{"compound": "Si", "system": "sulfur-zinc pair (S_Si–Zn_Si), charge +1, spin 1/2, about Cs symmetry, nucleus: Si with 4 Si at 2.35 to 2.37 Å, 2.36 Å from the atom with the most spin, mean of 2 alike", "method": "DD-PBE0 on HSE06 geometries", "remark": "probably depends on the cell's size", "net spin on the atom (in its Voronoi cell) [electrons]": 0.035}
{"compound": "Si3Ge (space group P-4m2) in which O replaces 6.25% of the Ge atoms (7.5×10²⁰ cm⁻³)", "system": "ordered alloy, periodic array of neutral dopants, at the undoped r2SCAN lattice, site symmetry mm2, no spin-orbit coupling", "method": "r2SCAN", "remark": "not checked against measurements", "energy of the conduction valley at 0.33 of the way from Γ to Z relative to the band edge (undoped host) [eV]": 0.189, "change on doping in the energy of the conduction valley at 0.33 of the way from Γ to Z relative to the band edge [eV]": -0.239}
{"compound": "ZrCl4 on the (101) surface of α-cristobalite SiO2 carrying 4.9 NH2 groups per nm²", "system": "undissociated, 0.61 molecules/nm²", "method": "ωB97M-V//r²SCAN+rVV10", "remark": "not checked against measurements; the surface is metastable, as it has a lower form", "adsorption energy (negative if bound) [eV]": -1.82}
{"compound": "alpha-TeO2", "space_group": "P41212", "system": "Se on O's site", "method": "G0W0@r²SCAN + r²SCAN relaxation energies", "remark": "the host's gap may be too narrow; the carriers probably lie mostly on the host's atoms; not converged with the cell's size; not checked against measurements", "transition level above valence band (0/-2) [eV]": 3.52}
{"compound": "*HCHO → *HCO + *H on PF3*-precovered Ir(111), 2.9 PF3* nm⁻²", "system": "slab cell with a surface area of 1.03 nm²", "method": "optB88-vdW//rev-vdW-DF2", "remark": "the same calculation in rev-vdW-DF2 missed its lab check on clean surfaces' barriers; any barrier to entering the layer is left out; the saddle is mainly another motion than the bond's breaking", "energy of the transition state relative to the gas-phase reactant [eV]": -0.92}
{"compound": "a-Ga-Zn-O (cation ratio Ga:Zn = 1:5)", "system": "Zn atom (bonded to 4 O; to 5 O without the defect; 2.02 Å from the defect) at an O vacancy (charge +2; the missing O was bonded to 1 Ga and 2 Zn; nearest metals Zn at 2.0 Å, Zn at 2.7 Å, Ga at 2.7 Å, Zn at 2.8 Å and Zn at 3.0 Å)", "method": "HSE06 on r²SCAN geometries", "remark": "such values missed their lab check; a learned potential made the glass; includes a lasting rearrangement of the glass", "quadrupole coupling C_Q of ⁶⁷Zn [MHz]": 22.3}
{"compound": "dication [Sc(HSO4)(H2O)6]²⁺ in water", "system": "capped octahedral, singlet, ligand bound by 1 sulfuryl O, protonated at sulfuryl O; ligand, in any protonation state: sulfate", "method": "ωB97M-V/SMD//B3LYP-D4 with no outer waters", "Wiberg bond order from Sc to the ligand's sulfuryl O": 0.47, "lowest Wiberg bond order from Sc to water": 0.28, "highest Wiberg bond order from Sc to water": 0.38}
{"compound": "Ta(NtBu)(NEt2)3 adsorbed on bare wurtzite ZnO(10-10)", "system": "coverage 0.54 per nm², intact", "method": "rev-vdW-DF2//r²SCAN+rVV10", "remark": "not checked against measurements", "adsorption energy (negative if bound) [eV]": -2.46}
{"compound": "ZnF2(110)", "system": "top Zn atom (originally bonded to 5 F) carrying 1 N2H4, 1.65 nm² cell", "method": "r²SCAN+rVV10", "Bader charge of the Zn atom [e]": 1.48, "total Bader charge of the ligands [e]": 0.24, "outward displacement of the Zn atom [Å]": 0.06, "length of the Zn atom's shortest bond to the surface [Å]": 2.01, "number of the Zn atom's remaining bonds to the surface": 5}
{"compound": "hexagonal TiB2", "space_group": "P6/mmm", "system": "nitrogen diffusing interstitially", "method": "PBEsol on rescaled r²SCAN geometries", "remark": "not checked against measurements; one hop wasn't confirmed by a DFT saddle, so a barrier may be higher; reaching this path from the most stable site may cost more", "migration barrier for diffusion in three dimensions (without zero-point energy) [eV]": 0.63, "migration barrier for diffusion in three dimensions (with zero-point energy from r2SCAN) [eV]": 0.60}
{"compound": "an N dangling bond (backed by two Ga and one Al) with added F near the interface of Si3N4 on the polar faces of Al0.25Ga0.75N", "system": "1.1 Å into the Al0.25Ga0.75N from interface 2, the N face, (000-1), of Al0.25Ga0.75N against Si3N4", "method": "HISS", "remark": "one site in one model; the site was built around H, so may be tight; a lower structure may be missing; the passivant doesn't stay bonded at the defect; the defect moves or rebonds away from this site; its depth differs with its charge; not checked against measurements", "binding energy (positive if bound) relative to a free F atom (charge -1 before and after) [eV]": 3.00, "binding energy (positive if bound) relative to a free F atom (Fermi level at mid-gap of Al0.25Ga0.75N) [eV]": 3.00, "binding energy (positive if bound) relative to a free F atom (Fermi level at the CBM of Al0.25Ga0.75N) [eV]": 5.00}
{"compound": "ZrHfO4", "space_group": "Pc", "system": "nitrogen-yttrium pair (N_O–Y_Zr), polar orthorhombic phase, Hf and Zr in alternate (001) planes, charge +3, at a 3-fold site of O, C1 symmetry, local vibrational mode: the 2nd highest of 2, mainly a stretch of O-N", "method": "HSE06 at r²SCAN's lattice", "remark": "its lab check passed, but had no case like this", "harmonic wavenumber [cm-1]": 1083}